crystal, symmetry, system, theory, calculated largest energy gap near the Fermi level [eV], calculated HOMO-LUMO gap [eV], expt.
CaPbSn2O6, Amm2, "neutral lead-on-tin antisite defect (Pb(Sn)), 30-atom simulation cell", DFT-HSE06, 2.760, 2.760, -
wolframite-type indium vanadate, -, "copper replacing vanadium (Cu(V)), 1 out of 4", DFT-HSE06, 1.504, 1.470, -
ilmenite-type cadmium metastannate, -, "hafnium replacing tin (Hf(Sn)), 1 out of 8", r2SCAN+D3(BJ)-ATM, 2.010, 2.010, "undoped CdSnO3 (ilmenite, R-3): band gap = 3.07 eV"
Sr2Zn2Sb2O, P6_3/mmc, "neutral interstitial lithium atom (Li(i)), 42-atom simulation cell", DFT-PBEsol, 0.575, 0.000, -